First-principles data

Calculations on SnP2O6F2 [P-3] with r2SCAN meta-GGA (remark: doubtful: it includes the strain energy of another functional's geometry) yield a ΔH<sub>f</sub> of -2.4 eV atom⁻¹.

With PET-OMat-S (machine-learned potential), we obtain for tetragonal Np<sub>2</sub>Pd<sub>2</sub>In(100) surface [No. 127] (film thickness 3.8 Å) (remark: not the ground state) a specific surface energy of 1.2 J/m^2.

Calculations on a neutral Sc monovacancy (5-fold site) in orthorhombic Sc<sub>7</sub>As<sub>2</sub>Te<sub>2</sub> [No. 44] (33-atom supercell) with HSE06 hybrid DFT (remark: doubtful: the average over energy may be far from the value at the Fermi level itself, and can even change the other way) yield an average DOS within approximately ±0.4 eV of the Fermi level of 0.578 states/eV per atom.

With HSE06 hybrid DFT, we obtain for a neutral O monovacancy (3-fold site) in monoclinic Sr<sub>2</sub>MgPoO<sub>6</sub> [No. 12] (30-atom simulation cell, with respect to the elemental phases) (remark: doubtful: it includes the strain energy of another functional's geometry) an E<sub>form</sub> of 1.9 eV.

Calculations on cubic Ta<sub>2</sub>WMn(110) surface [No. 225] (film thickness 11.1 Å) with DFT (PBEsol) yield a mean nearest-neighbor separation of 2.659 Å, a film thickness (nucleus to nucleus) of 8.795 Å and a minimum interatomic distance of 2.630 Å.

Calculations on Nb substituting for V in CsVN2 [Fd-3m] (1 in 8) with r2SCAN meta-GGA yield a lattice parameter a of 8.387 Å, a mean distance between the dopant and its 4 nearest neighbours of 1.920 Å and a per-atom volume change ΔV/V<sub>0</sub> of 2.545 %.

Calculations on the (0001) surface of Fe3Si [P63/mmc] (4.1 Å film) with rVV10 yield a WF of 5.0 eV.

With SevenNet-l3i5 (machine-learned potential), we obtain for tetragonal BaIrRhB<sub>2</sub>(100) surface [No. 119] (film thickness 3.9 Å) a specific surface energy of 1.2 J/m^2.

Calculations on a thin (110)-oriented layer of Pd<sub>2</sub>AuBi (thickness of about 9 Å, with substitution of the outermost Au by Pt) with DFT (PBEsol) yield a WF of 4.8 eV.

Calculations on neutral interstitial H in orthorhombic ordered Mg<sub>0.5</sub>Zn<sub>0.5</sub>GaAlO<sub>4</sub> [No. 44] (28-atom supercell) with HSE06 hybrid DFT yield a maximum host-atom displacement of 0.049 Å.

Calculations on orthorhombic Fe<sub>2</sub>Pt<sub>3</sub>Al(010) surface [No. 65] (film thickness 11.7 Å) with HISS (remark: doubtful: it includes the strain energy of another functional's geometry) yield a specific surface energy of 2.0 J/m^2.

With r2SCAN meta-GGA, we obtain for a neutral native Se interstitial in rhombohedral Y<sub>8</sub>BiTe<sub>4</sub>Se<sub>3</sub> [No. 166] (32-atom simulation cell, with respect to the elemental phases) an E<sub>form</sub> of 0.7 eV.

With r2SCAN+D3(BJ), we obtain for Ge on the Nb site in 1T-NbS<sub>2</sub> (1/9 substitution) a substitution energy E<sub>sub</sub> of 2.8 eV.

With r2SCAN meta-GGA, we obtain for tetragonal Ca<sub>2</sub>MgPd<sub>4</sub>Sb<sub>3</sub> [No. 115] an average DOS within approximately ±0.4 eV of the Fermi level of 0.432 states/eV per atom.

Calculations on a neutral O vacancy (site 2 of 5) in AgBiW2O8 [C2/m] (24-atom cell) with r2SCAN+D3(BJ) yield a computed maximum gap around the Fermi energy of 1.472 eV and a computed ε(lowest unoccupied) − ε(highest occupied) of 1.472 eV.

With r2SCAN+D3(BJ)-ATM, we obtain for the (010) surface of Hf2CuGe [P21/m] (3.7 Å film) a specific surface energy of 2.3 J/m^2.

With HSE06 hybrid DFT, we obtain for Cl substituting for F in SrCuF4 [I4/mcm] (1 in 16) a computed ε(lowest unoccupied) − ε(highest occupied) of 4.630 eV, a total spin moment m<sub>s</sub> of the cell of 4 μ_B and a maximum site-projected spin moment of 0.832 μ_B.

With DFT (PBEsol), we obtain for tetragonal Ti<sub>6</sub>RuFe [No. 139] an incompressibility of 151 GPa.

With DFT (PBEsol), we obtain for Fe substituting for Ti in L12 TiAl3 [Pm-3m] (1 in 8) an average DOS within approximately ±0.4 eV of the Fermi level of 0.568 states/eV per atom, a spin polarization ratio near the Fermi energy of -12.42 %, a total spin moment m<sub>s</sub> of the cell of 2.34 μ_B and a maximum site-projected spin moment of 2.075 μ_B.

Calculations on the (010) surface of Hf2N [Pnnm] (10.9 Å film) with PET-OMat-S (machine-learned potential) yield a specific surface energy of 2.1 J/m^2.

With r2SCAN meta-GGA, we obtain for monoclinic K<sub>2</sub>ScInO<sub>4</sub> [No. 10] a m<sub>e</sub>* of 0.39 m0.

Calculations on hexagonal ZrTi<sub>5</sub>(10-10) surface [No. 189] (film thickness 13.3 Å) with r2SCAN meta-GGA yield an average DOS within approximately ±0.2 eV of the Fermi level of 1.156 states/eV per atom.

With r2SCAN+SOC, we obtain for Si on the As site (site 2 of 3) in monoclinic ordered InP<sub>0.2</sub>As<sub>0.6</sub>Sb<sub>0.2</sub> [No. 5] (1/9 substitution) (remark: doubtful: it includes the strain energy of another functional's geometry) a substitution energy E<sub>sub</sub> of 1.7 eV.

With rev-vdW-DF2, we obtain for a neutral Sn monovacancy (site 2 of 2) in orthorhombic CaSn<sub>3</sub>Se<sub>4</sub> [No. 65] (32-atom simulation cell, with respect to the elemental phases) (remark: doubtful: it includes the strain energy of another functional's geometry) an E<sub>form</sub> of 1.4 eV.

With LAK, we obtain for rhombohedral Sn<sub>6</sub>B<sub>3</sub>O<sub>9</sub>BrCl<sub>2</sub> [No. 146] a ΔH<sub>f</sub> of -1.9 eV atom⁻¹.

With r2SCAN meta-GGA, we obtain for a neutral Te vacancy in KScSeTe [R3m] (28-atom cell) (remark: doubtful: the moment doesn't fit the electron count, so bands are partly filled on this k-mesh) a total spin moment m<sub>s</sub> of the cell of 1.776 μ_B and a maximum site-projected spin moment of 0.181 μ_B.

Calculations on Cd substituting for B in CuBC4N4 [P-43m] (1 in 4) with r2SCAN meta-GGA yield a lattice parameter a of 5.556 Å, a mean distance between the dopant and its 4 nearest neighbours of 2.186 Å and a per-atom volume change ΔV/V<sub>0</sub> of 9.815 %.

Calculations on trigonal Ag<sub>5</sub>In<sub>3</sub> [No. 156] with N12 yield an average DOS within approximately ±0.4 eV of the Fermi level of 0.332 states/eV per atom.

With PET-OMAD-S (machine-learned potential), we obtain for orthorhombic TaWMo<sub>2</sub>(100) surface [No. 71] (film thickness 11.1 Å) a specific surface energy of 3.7 J/m^2.

Calculations on Y4Zn3Ga [R-3m] with r2SCAN meta-GGA yield a ρ of 5.684 g/cm3, a mean nearest-neighbor separation of 3.062 Å, a lattice parameter a of 5.041 Å, a c of 24.75 Å and an Y–neighbour distance averaged over the 8 closest atoms of 3.089 Å.

With HSE06 hybrid DFT, we obtain for trigonal SrZnO<sub>2</sub>(10-10) surface [No. 152] (film thickness 6.5 Å) an electron affinity χ of 1.8 eV.

Calculations on ScAuIn [P-6m2] with MACE-MPA-0 (machine-learned potential) yield a ΔH<sub>f</sub> of -0.6 eV atom⁻¹.